Simulation summary

crystal; case; functional; remark; q_Bader(reacting Ga) at the TS [e]; q_Bader(reacting H) at the TS [e]
GaAs(110) (clean surface); "etch step *AsH2 + *AsH → *As + AsH3(g) (AsH3 forming from AsH2 and a neighbouring AsH; once the site has reacted with 3 HBr), computational cell spanning 1.35 nm² in the surface plane"; r²SCAN+rVV10; charges from the smooth valence density; 0.76; 0.05